Computed values

hybrid DFT (HSE06) predicts that the (10-11) surface of rhombohedral Ca₄S₃ (R-3m) (film 6.8 angstroms in thickness) (remark: doubtful: it includes the strain energy of another functional's geometry) has a surface energy γ of 1.00 J/m^2.

DFT-PBEsol gives the (10-11) surface of hexagonal CaMg₆Zn₆ (P6/mmm) (film 8.4 angstroms in thickness) a surface energy γ of 0.93 J/m^2.

hybrid DFT (HSE06) gives the (100) surface of tetragonal BaZnBiSb (I4/mmm) (film 6.8 angstroms in thickness) (remark: doubtful: it includes the strain energy of another functional's geometry) a surface energy γ of 0.58 J/m^2.

DFT-PBEsol gives the (100) surface of monoclinic Ta₅Co (C2/m) (film 4.8 angstroms in thickness) a surface energy γ of 3.13 J/m^2.

hybrid DFT (HSE06) gives the (010) surface of monoclinic Mg₃WO₆ (P2₁/c) (film 10.6 angstroms in thickness) a surface energy γ of 1.13 J/m^2.

DFT-PBEsol gives the (111) surface of antifluorite Mg₂C (film 9.4 angstroms in thickness) a surface energy γ of 0.96 J/m^2.

r2SCAN+rVV10 gives the (110) surface of orthorhombic SrCa₃Ge₂ (Pmc2₁) (film 8.5 angstroms in thickness) a surface energy γ of 0.88 J/m^2.

SevenNet-0 (machine-learned potential) predicts that the (001) surface of monoclinic Ti₂Cr₂C₃ (C2/m) (film 4.8 angstroms in thickness) has a surface energy γ of 1.91 J/m^2.

hybrid DFT (HSE06) predicts that the (11-20) surface of trigonal Ni₂CuAl₂ (P3m1) (film 5.9 angstroms in thickness) (remark: doubtful: it includes the strain energy of another functional's geometry) has a surface energy γ of 1.60 J/m^2.

r2SCAN+SOC predicts that the (10-10) surface of hexagonal ScAuIn (P-62m) (film 4.4 angstroms in thickness) (remark: doubtful: it includes the strain energy of another functional's geometry) has a surface energy γ of 1.27 J/m^2.

r2SCAN+D4 gives the (010) surface of orthorhombic CdHg₂SeTe₂ (Cmc2₁) (film 3.9 angstroms in thickness) (remark: doubtful: it includes the strain energy of another functional's geometry) a surface energy γ of 0.24 J/m^2.

BEEF-vdW predicts that the (100) surface of orthorhombic Ir₃Co (Imm2) (film 6.7 angstroms in thickness) (remark: doubtful: it includes the strain energy of another functional's geometry) has a surface energy γ of 2.94 J/m^2.